{"formula": "Cs2TeCl4Br2", "sg": "I4/mmm", "xc": "DFT-PBEsol", "electron effective mass [m_e]": 0.52}
{"formula": "Cs2SnTeO6", "sg": "R3", "xc": "DFT-r2SCAN", "electron effective mass [m_e]": 0.46}
{"formula": "NaLaRuH6", "sg": "F-43m", "xc": "EV93", "electron effective mass [m_e]": 0.98}
{"formula": "Sn3Pt2S8Se2", "sg": "P3m1", "xc": "r²SCAN+rVV10+SOC", "electron effective mass [m_e]": 0.49}